DFT results

α-Al2O3 in R-3c, F on O's site next to Zr on Al's site, charge -1, spin 1/2, about C1 symmetry, nucleus: Al with 5 O at 1.81 to 2.06 Å, 2.67 Å from the atom with the most spin
functional: r²SCAN on HSE06 geometries
quadrupole coupling eQVzz/h of ²⁷Al: -10.1 MHz
net spin on the atom (in its Voronoi cell): 0.086 electrons

the gas-phase ligand exchange ZrF4 + BCl3 → ZrClF3 + BCl2F
functional: PW6B95-D3(BJ)//ωB97X-D3(BJ)
remark: not checked against measurements
reaction enthalpy at 298 K: -39.6 kJ/mol

amorphous indium zinc oxide with an atomic In:Zn ratio of 2:1, Zn atom (neighbours O at 2.00, 2.03, 2.10 and 2.13 Å; H at 1.91 Å; nearest metal In at 2.97 Å; 1.91 Å from the defect) at interstitial H (charge -1; as H on metal; nearest metals Zn at 1.9 Å, In at 2.0 Å, Zn at 2.1 Å, Zn at 2.8 Å and In at 3.3 Å)
functional: r2SCAN
remark: such values missed their lab check; a learned potential made the glass; usually not the lowest form at this charge; the sign means little, as η is near 1
quadrupole coupling C_Q of ⁶⁷Zn: -18.6 MHz
field-gradient asymmetry η: 0.99

AlN (space group P63mc) doped with 1.3×10²¹ cm⁻³ Se (2.78% of the N sublattice), neutral dopants repeated periodically, r2SCAN lattice constants of the undoped host, site symmetry m (C_s), SOC neglected
functional: LAK on r²SCAN geometries
remark: not checked against measurements
share of the conduction band edge on Se: 0.9 %
spin splitting of the conduction band edge (minority minus majority): -0.122 eV

a free-standing (001) film of 6 cation layers cut from monoclinic (P21/c) Hf0.5Zr0.5O2, Hf and Zr in alternate planes, with 2 HF taken up on each face per 27 Å² cell
functional: r²SCAN+rVV10
remark: not checked against measurements; sensitive to the arrangement of H
magnitude of the difference between its faces' vacuum levels: 0.47 eV
change in ionisation energy from the bare film (from the bulk band edge, mean of both faces): -0.01 eV

Ba/Ta co-doped orthorhombic Pbcn ZrO2 with 6.25% Ba and 12.5% Ta on the cation sites, 0 GPa, Zr26Ta4Ba2O64 quasirandom supercell, single configuration
functional: PBEsol
remark: not checked against measurements
shortest edge of the pseudocubic cell: 4.993 Å
middle edge of the pseudocubic cell: 5.223 Å
longest edge of the pseudocubic cell: 5.642 Å

pristine Ta(110), surface Ta atom (bonded to 10 Ta, and to F of the adsorbate; 0.1 Å above the adsorbate-free surface's top heavy atom; one of 5 alike) beside reacted SF6 (split into FS (on Ta) and 5 × F (on Ta)), surface concentration Γ = 0.81 nm⁻²
functional: r²SCAN ΔSCF on r²SCAN+rVV10 geometries
remark: its lab check passed, but had no case like this; other products may be lower
core-level Ta 4f7/2 binding energy (from the Fermi level, calibrated to one measured line): 22.25 eV
core-level Ta 4f7/2 binding-energy shift (relative to the substrate's own line): 0.69 eV
initial-state part of the Ta 4f7/2 shift (relative to the substrate's own line): 0.79 eV
final-state (screening) part of the Ta 4f7/2 shift (relative to the substrate's own line): -0.10 eV

single Pt adatom on hydroxylated monoclinic HfO2(-111), with 2.3 terminal OH and 2.3 bridging OH per nm², no reaction with the surface
functional: r²SCAN+rVV10
remark: this method missed its lab check
binding energy against the free atom (positive if bound): 3.88 eV

amorphous Ga-Zn oxide (Ga:Zn = 2:1), Zn atom (neighbours O at 1.87, 1.92 and 1.93 Å; nearest metal Ga at 3.01 Å; 2.61 Å from the defect) at an O vacancy (charge +2; the missing O was bonded to 2 Ga and 1 Zn; nearest metals Zn at 2.6 Å, Zn at 3.0 Å, Ga at 3.1 Å, Ga at 3.2 Å and Ga at 3.6 Å)
functional: r2SCAN
remark: not checked against measurements; a learned potential made the glass; without the cell's charged background, about 0.2 eV higher per unit of positive charge; with the core hole its sign may differ
initial-state Zn 1s binding-energy shift (relative to its element's mean in the defect-free film): 1.05 eV
initial-state Zn 1s binding-energy shift (relative to the same atom without the defect): 0.91 eV

Rh(hfac)(CO)2 adsorbed on Rh(211) precovered with 5.6 O per nm², 1.78 nm² cell, hfac: hexafluoroacetylacetonate
functional: rev-vdW-DF2
remark: this method missed its lab check on clean surfaces; it binds differently on the clean surface
change in adsorption energy from the clean surface (positive if weaker): 1.76 eV

c-silicon, (S_Si–F_i) defect complex, charge 0, spin 1/2, about Cs symmetry, nucleus: Si with 1 S at 2.31 Å and 3 Si at 2.33 to 2.36 Å, with the most spin, mean of 2 alike
functional: r²SCAN on HSE06 geometries
remark: probably depends on the cell's size; sensitive to the k-mesh; the isotropic part lacks core polarization
isotropic ²⁹Si hyperfine coupling a: -12.9 MHz
axial ²⁹Si hyperfine coupling b (A∥ = a + 2b): -6.85 MHz

Ga2O3 in the amorphous state, O atom (bonded to 3 Ga; 3.26 Å from the defect) at interstitial H (charge -1; as a hydroxyl; nearest metals Ga at 2.4 Å, Ga at 2.5 Å, Ga at 2.7 Å, Ga at 3.3 Å and Ga at 3.3 Å)
functional: r2SCAN
remark: such values missed their lab check; a learned potential made the glass; metals trap two of the electrons; includes a lasting rearrangement of the glass
quadrupole coupling C_Q of ¹⁷O: 5.90 MHz
field-gradient asymmetry η: 0.32